| Formula | Space group | Theory | Result |
|---|---|---|---|
| Al₆Ca₂Pd | P3̄m1, no. 164 | DFT-r2SCAN | ħω_p (intraband, unscreened) 4.60 eV; lowest plasmon frequency 13.83 eV; quasi-static Q_LSPR (−ε1/ε2) at 633 nm 0.42; absorptance averaged over the solar spectrum in the opaque limit 34 %; daylight transmittance of a 10 nm film 24 %; width of the hyperbolic frequency range 0.00 eV |
| Cu₆InZn | Pmm2, no. 25 | DFT-r2SCAN | ħω_p (intraband, unscreened) 8.39 eV; smallest principal value of unscreened ħω_p 7.86 eV; lowest plasmon frequency 12.14 eV; quasi-static Q_LSPR (−ε1/ε2) at 633 nm 3.5; absorptance averaged over the solar spectrum in the opaque limit 19 %; daylight transmittance of a 10 nm film 48 % |
| Ga₂Ni₅Te₄ | P3̄m1, no. 164 | r2SCAN+rVV10 | ħω_p (intraband, unscreened) 4.46 eV; smallest principal value of unscreened ħω_p 2.91 eV; lowest plasmon frequency 17.63 eV; quasi-static Q_LSPR (−ε1/ε2) at 633 nm 0.20; absorptance averaged over the solar spectrum in the opaque limit 38 %; daylight transmittance of a 10 nm film 31 % |
| La2AgGa3Al4 | P-4m2 | DFT-r2SCAN | ħω_p (intraband, unscreened) 2.70 eV; smallest principal value of unscreened ħω_p 1.81 eV; lowest plasmon frequency 13.30 eV; quasi-static Q_LSPR (−ε1/ε2) at 633 nm 0.06; absorptance averaged over the solar spectrum in the opaque limit 38 %; daylight transmittance of a 10 nm film 17 % |
| MgPd₂Si₂ | Fmmm, no. 69 | DFT-r2SCAN | ħω_p (intraband, unscreened) 5.22 eV; smallest principal value of unscreened ħω_p 4.47 eV; lowest plasmon frequency 17.52 eV; quasi-static Q_LSPR (−ε1/ε2) at 633 nm 0.32; absorptance averaged over the solar spectrum in the opaque limit 37 %; daylight transmittance of a 10 nm film 23 % |
| La3Ag4Sn2Ge2 | Immm | DFT-r2SCAN | ħω_p (intraband, unscreened) 2.63 eV; smallest principal value of unscreened ħω_p 1.96 eV; lowest plasmon frequency 12.24 eV; absorptance averaged over the solar spectrum in the opaque limit 50 %; daylight transmittance of a 10 nm film 23 %; width of the hyperbolic frequency range 0.00 eV |
| Ca₂MgPd₃Sb₄ | P4̄m2, no. 115 | DFT-r2SCAN | ħω_p (intraband, unscreened) 3.35 eV; smallest principal value of unscreened ħω_p 1.94 eV; lowest plasmon frequency 13.34 eV; absorptance averaged over the solar spectrum in the opaque limit 50 %; daylight transmittance of a 10 nm film 41 %; width of the hyperbolic frequency range 0.00 eV |
| Ag₃Al₄Ba₂Ga | P4̄m2, no. 115 | DFT-r2SCAN | ħω_p (intraband, unscreened) 4.28 eV; smallest principal value of unscreened ħω_p 2.89 eV; lowest plasmon frequency 11.10 eV; quasi-static Q_LSPR (−ε1/ε2) at 633 nm 0.77; absorptance averaged over the solar spectrum in the opaque limit 36 %; daylight transmittance of a 10 nm film 34 % |
| Y6Ni2Sb | Immm | DFT-r2SCAN | ħω_p (intraband, unscreened) 1.50 eV; smallest principal value of unscreened ħω_p 1.42 eV; lowest plasmon frequency 13.25 eV; quasi-static Q_LSPR (−ε1/ε2) at 633 nm 0.03; absorptance averaged over the solar spectrum in the opaque limit 46 %; daylight transmittance of a 10 nm film 31 % |
| Al₂Ga₆Zn | P6̄m2, no. 187 | DFT-r2SCAN | ħω_p (intraband, unscreened) 10.67 eV; smallest principal value of unscreened ħω_p 10.61 eV; lowest plasmon frequency 14.02 eV; quasi-static Q_LSPR (−ε1/ε2) at 633 nm 4.4; absorptance averaged over the solar spectrum in the opaque limit 5 %; daylight transmittance of a 10 nm film 9 % |
| C15 HfW2 | Fd-3m | DFT-r2SCAN | ħω_p (intraband, unscreened) 4.62 eV; lowest plasmon frequency 21.62 eV; absorptance averaged over the solar spectrum in the opaque limit 42 %; daylight transmittance of a 10 nm film 13 %; ⟨ε2^inter⟩ (800–2500 nm) 24 |
| FeHoSi | P4/nmm, no. 129 | DFT-r2SCAN | ħω_p (intraband, unscreened) 2.77 eV; smallest principal value of unscreened ħω_p 1.81 eV; lowest plasmon frequency 16.32 eV; absorptance averaged over the solar spectrum in the opaque limit 50 %; daylight transmittance of a 10 nm film 36 %; width of the hyperbolic frequency range 0.00 eV |
| NiPPd | P6̄2m, no. 189 | DFT-r2SCAN | ħω_p (intraband, unscreened) 3.94 eV; absorptance averaged over the solar spectrum in the opaque limit 45 %; daylight transmittance of a 10 nm film 29 %; ⟨ε2^inter⟩ (800–2500 nm) 25 |
| IrO₃ | R3̄c, no. 167 | DFT-r2SCAN | ħω_p (intraband, unscreened) 3.71 eV; smallest principal value of unscreened ħω_p 3.42 eV; lowest plasmon frequency 3.45 eV; spectral width of the transmission window above the plasmon 0.00 eV; quasi-static Q_LSPR (−ε1/ε2) at 633 nm 0.06; absorptance averaged over the solar spectrum in the opaque limit 41 % |
| Mg2In8Bi | P4/mmm | DFT-r2SCAN | ħω_p (intraband, unscreened) 6.72 eV; smallest principal value of unscreened ħω_p 6.63 eV; lowest plasmon frequency 11.22 eV; quasi-static Q_LSPR (−ε1/ε2) at 633 nm 1.7; absorptance averaged over the solar spectrum in the opaque limit 14 %; daylight transmittance of a 10 nm film 14 % |
| Mg₂MnNi₃ | P6₃/mmc, no. 194 | DFT-r2SCAN | ħω_p (intraband, unscreened) 3.87 eV; smallest principal value of unscreened ħω_p 3.68 eV; lowest plasmon frequency 12.09 eV; quasi-static Q_LSPR (−ε1/ε2) at 633 nm 0.33; absorptance averaged over the solar spectrum in the opaque limit 39 %; daylight transmittance of a 10 nm film 25 % |
| AgLa₃Rh | Cmcm, no. 63 | DFT-r2SCAN | ħω_p (intraband, unscreened) 2.69 eV; smallest principal value of unscreened ħω_p 2.18 eV; lowest plasmon frequency 9.93 eV; quasi-static Q_LSPR (−ε1/ε2) at 633 nm 0.29; absorptance averaged over the solar spectrum in the opaque limit 41 %; daylight transmittance of a 10 nm film 32 % |
| Ag₂SnSr₅ | I4/mcm, no. 140 | DFT-r2SCAN | ħω_p (intraband, unscreened) 1.75 eV; lowest plasmon frequency 9.23 eV; quasi-static Q_LSPR (−ε1/ε2) at 633 nm 0.42; absorptance averaged over the solar spectrum in the opaque limit 46 %; daylight transmittance of a 10 nm film 41 %; width of the hyperbolic frequency range 0.00 eV |
| AgMg₂Rh₂Sc₅ | P4/mbm, no. 127 | DFT-r2SCAN | ħω_p (intraband, unscreened) 2.59 eV; smallest principal value of unscreened ħω_p 2.07 eV; lowest plasmon frequency 11.87 eV; quasi-static Q_LSPR (−ε1/ε2) at 633 nm 0.28; absorptance averaged over the solar spectrum in the opaque limit 41 %; daylight transmittance of a 10 nm film 34 % |
| Ca₂GePd₆ | R3̄m, no. 166 | DFT-r2SCAN | ħω_p (intraband, unscreened) 3.63 eV; smallest principal value of unscreened ħω_p 3.46 eV; lowest plasmon frequency 8.70 eV; quasi-static Q_LSPR (−ε1/ε2) at 633 nm 0.08; absorptance averaged over the solar spectrum in the opaque limit 44 %; daylight transmittance of a 10 nm film 24 % |
| Au₄Ca₃In₄ | Immm, no. 71 | DFT-r2SCAN | ħω_p (intraband, unscreened) 4.36 eV; smallest principal value of unscreened ħω_p 3.79 eV; lowest plasmon frequency 11.09 eV; quasi-static Q_LSPR (−ε1/ε2) at 633 nm 0.41; absorptance averaged over the solar spectrum in the opaque limit 35 %; daylight transmittance of a 10 nm film 32 % |
| Al₂Pd₅Zn | I4/mmm, no. 139 | DFT-r2SCAN | ħω_p (intraband, unscreened) 6.28 eV; smallest principal value of unscreened ħω_p 5.71 eV; quasi-static Q_LSPR (−ε1/ε2) at 633 nm 0.59; absorptance averaged over the solar spectrum in the opaque limit 34 %; daylight transmittance of a 10 nm film 32 %; width of the hyperbolic frequency range 0.00 eV |
| AgAl₇Ga₄ | P3̄m1, no. 164 | DFT-r2SCAN | ħω_p (intraband, unscreened) 9.41 eV; smallest principal value of unscreened ħω_p 8.81 eV; lowest plasmon frequency 14.70 eV; quasi-static Q_LSPR (−ε1/ε2) at 633 nm 2.5; absorptance averaged over the solar spectrum in the opaque limit 9 %; daylight transmittance of a 10 nm film 8 % |
| Ge₄Hf₂Ni₄Sc | Immm, no. 71 | DFT-r2SCAN | ħω_p (intraband, unscreened) 2.41 eV; smallest principal value of unscreened ħω_p 1.78 eV; lowest plasmon frequency 17.88 eV; absorptance averaged over the solar spectrum in the opaque limit 49 %; daylight transmittance of a 10 nm film 23 %; width of the hyperbolic frequency range 0.00 eV |
| IrScSi₃ | I4mm, no. 107 | DFT-r2SCAN | ħω_p (intraband, unscreened) 4.07 eV; smallest principal value of unscreened ħω_p 3.88 eV; lowest plasmon frequency 19.04 eV; absorptance averaged over the solar spectrum in the opaque limit 41 %; daylight transmittance of a 10 nm film 14 %; width of the hyperbolic frequency range 0.00 eV |
| Mg3Zn7Ga2 | R-3m | DFT-r2SCAN | ħω_p (intraband, unscreened) 6.23 eV; smallest principal value of unscreened ħω_p 5.88 eV; lowest plasmon frequency 12.71 eV; quasi-static Q_LSPR (−ε1/ε2) at 633 nm 0.91; absorptance averaged over the solar spectrum in the opaque limit 19 %; daylight transmittance of a 10 nm film 11 % |
| SrLaY2Se4 | P2/m | r2SCAN+rVV10 | ħω_p (intraband, unscreened) 4.43 eV; smallest principal value of unscreened ħω_p 4.27 eV; lowest plasmon frequency 2.36 eV; spectral width of the transmission window above the plasmon 0.00 eV; quasi-static Q_LSPR (−ε1/ε2) at 633 nm 0.75; absorptance averaged over the solar spectrum in the opaque limit 44 % |
| Ca₄IrSr | Immm, no. 71 | DFT-r2SCAN | ħω_p (intraband, unscreened) 3.00 eV; smallest principal value of unscreened ħω_p 2.47 eV; lowest plasmon frequency 8.49 eV; quasi-static Q_LSPR (−ε1/ε2) at 633 nm 0.82; absorptance averaged over the solar spectrum in the opaque limit 38 %; daylight transmittance of a 10 nm film 56 % |
| MgZn6Ga8 | R-3 | DFT-r2SCAN | ħω_p (intraband, unscreened) 6.60 eV; smallest principal value of unscreened ħω_p 6.27 eV; lowest plasmon frequency 12.98 eV; quasi-static Q_LSPR (−ε1/ε2) at 633 nm 1.4; absorptance averaged over the solar spectrum in the opaque limit 15 %; daylight transmittance of a 10 nm film 11 % |
| Cr₃Fe | Cmmm, no. 65 | DFT-r2SCAN | ħω_p (intraband, unscreened) 2.07 eV; smallest principal value of unscreened ħω_p 1.74 eV; lowest plasmon frequency 15.77 eV; absorptance averaged over the solar spectrum in the opaque limit 46 %; daylight transmittance of a 10 nm film 18 %; width of the hyperbolic frequency range 0.00 eV |
| Ba₂Ga₅InSr₃ | P6̄m2, no. 187 | DFT-r2SCAN | ħω_p (intraband, unscreened) 2.38 eV; lowest plasmon frequency 10.59 eV; absorptance averaged over the solar spectrum in the opaque limit 45 %; daylight transmittance of a 10 nm film 29 %; width of the hyperbolic frequency range 0.00 eV; ⟨ε2^inter⟩ (800–2500 nm) 32 |
| Ir₂Ni | I4/mmm, no. 139 | DFT-r2SCAN | ħω_p (intraband, unscreened) 7.59 eV; smallest principal value of unscreened ħω_p 7.34 eV; quasi-static Q_LSPR (−ε1/ε2) at 633 nm 0.81; absorptance averaged over the solar spectrum in the opaque limit 22 %; daylight transmittance of a 10 nm film 13 %; width of the hyperbolic frequency range 0.00 eV |